When a freestanding (001)-oriented monoclinic ZrO2 (P21/c) thin film with a thickness of 6 cation layers (surface oxygen replaced by fluorine (2 F per O), 1 O exchanged per side per 27 Å²) is calculated with PBEsol on r²SCAN+rVV10 geometries (remark: not checked against measurements), the surface energy (mean of both faces, relative to the crystal and free HF and H2O at 0 K) is -0.02 J/m², the energy relative to the bulk monoclinic (P21/c) phase and free HF and H2O at 0 K is -5.7 meV per cation, the energy change from the bare film (per O replaced by 2 F, taking up HF and giving off H2O, negative if favorable) is -2.626 eV and the magnitude of the difference between its faces' vacuum levels is 0.00 eV.
When a free-standing (001) slab of polar orthorhombic (Pca21) HfO2 with 6 cation layers (P ∥ c, 1 H2O(ads) per face and 1 H⁺ transferred (+ face → − face) per 26 Å² cell) is calculated with HSE06 on r²SCAN+rVV10 geometries (remark: not checked against measurements), the surface energy (mean of both faces, relative to the crystal and free H2O at 0 K) is 0.73 J/m², the energy relative to the bulk monoclinic (P21/c) phase and free H2O at 0 K is 270.8 meV per cation and the energy of the crystal that it was cut from relative to the bulk monoclinic (P21/c) phase is 72.4 meV per cation.
We ran PBEsol on r²SCAN+rVV10 geometries on a freestanding (110)-oriented tetragonal Hf0.5Zr0.5O2 (P42/nmc) thin film with a thickness of 2 cation layers (hkl in the 3.6 × 3.6 × 5.2 Å cell setting, plane-by-plane Hf/Zr alternation, pristine surfaces, symmetry enforced) (remark: not checked against measurements; keeps its phase only while its symmetry is held) and found that its surface energy (mean of both faces) is 2.89 J/m², its energy relative to the bulk monoclinic (P21/c) phase is 2475.1 meV per cation and its magnitude of the difference between its faces' vacuum levels is 0.00 eV.
We ran r²SCAN on r²SCAN+rVV10 geometries on a free-standing rutile (P42/mnm) TiO2(110) slab with 4 cation layers (uncovered surfaces) (remark: not checked against measurements) and found that its surface energy (mean of both faces) is 0.60 J/m² and its magnitude of the difference between its faces' vacuum levels is 0.00 eV.
When an isolated slab of 6 cation layers cleaved from bulk α-Al2O3 (corundum, R-3c) along the (11-20) plane (indices for (a, b, c) = (4.8, 4.8, 13.0) Å, 1 NH3(ads) per 36 Å² on each side) is calculated with one-shot HSE06 on r²SCAN+rVV10 orbitals and geometries (remark: not checked against measurements), the surface energy (mean of both faces, relative to the crystal and free NH3 at 0 K) is 1.32 J/m², the energy relative to the bulk α (corundum, R-3c) phase and free NH3 at 0 K is 244.7 meV per cation and the energy change from the bare film (per NH3 taken up, negative if favorable) is -1.781 eV.
When the (10-10) surface of Ti5Si3 (space group P63/mcm) (outer planes as cut: Ti2/Si2/Si2/Ti2 at depths of 0.0/0.4/1.8/2.1 Å) is calculated with rev-vdW-DF2 (remark: not checked against measurements), the surface energy (at mid-range chemical potentials) is 3.06 J/m², the surface energy (Si-poor limit) is 3.24 J/m² and the surface energy (Si-rich limit) is 2.88 J/m².